DFT results

Q: What does r2SCAN give for ScGe (scandium monogermanide) [Cmcm, #63]?
A: The atomic volume is 19.1 Å3/atom.

Q: What does r2SCAN give for a random mixed crystal of V$_3$Ge$_{0.75}$Al$_{0.25}$ [Pm-3n, #223]?
A: The atomic volume is 13.5 Å3/atom.

Task: estimate the r2SCAN result for a random mixed crystal of MnPt$_{0.5}$Ir$_{0.5}$ [P4/mmm, #123].
Answer: atomic volume 14.2 Å3/atom

Q: What does r2SCAN give for a random mixed crystal of Zr$_{0.875}$Mn$_{0.125}$O$_2$ [P2$_1$/c, #14]?
A: The atomic volume is 11.5 Å3/atom.

Q: What does r2SCAN give for a random alloy of TaIr1.5Co1.5 [Pm-3m]?
A: The atomic volume is 13.6 Å3/atom.

Q: What does r2SCAN give for a random mixed crystal of Ta$_{0.75}$Mn$_{0.25}$B$_2$ [P6/mmm, #191]?
A: The atomic volume is 9.0 Å3/atom.

Task: estimate the r2SCAN result for CaIn$_2$O$_4$ (calcium indium oxide) [Fd-3m, #227].
Answer: atomic volume 14.3 Å3/atom

Q: What does r2SCAN+rVV10 give for BaCa$_3$I$_8$ [R-3m, #166]?
A: The atomic volume is 43.3 Å3/atom.

Q: What does r2SCAN+rVV10 give for Pb2CdI6 [P-31m]?
A: The atomic volume is 40.6 Å3/atom.

Q: What does r2SCAN give for Nb2Cr2C3 [C2/m]?
A: The atomic volume is 11.1 Å3/atom.

Task: estimate the r2SCAN+U result for ZnNi$_2$O$_3$(O$_2$) [C2/m, #12].
Answer: atomic volume 12.9 Å3/atom

Task: estimate the r2SCAN+U result for MoSi2O6 [C2/c].
Answer: atomic volume 12.3 Å3/atom